Simulation summary

DFT (r2SCAN) gives SrLaCuCoO$_{5}$ [P4mm] a density of 6.15 g/cm³, an energy above competing phases of 37 meV/atom and a cohesive energy of 5.41 eV/atom. r2SCAN+rVV10 gives Tl$_{5}$O$_{4}$F$_{2}$ [C2/m] a density of 9.09 g/cm³, a cohesive energy of 3.33 eV/atom and a states at Fermi level of 0.145 per eV per atom. DFT (r2SCAN) gives LiBF$_{4}$ [P3$_{1}$21] a density of 2.13 g/cm³, an energy above competing phases of 5 meV/atom and a cohesive energy of 5.05 eV/atom. When it is measured, the density is 1.967 g/cm³. DFT (r2SCAN) predicts that B2 CoBe (no spin) has a density of 6.65 g/cm³, a cohesive energy of 4.43 eV/atom and a states at Fermi level of 1.13 per eV per atom. Measurements on CoBe (Pm-3m) find a density of 6.307 g/cm³ (X-ray density).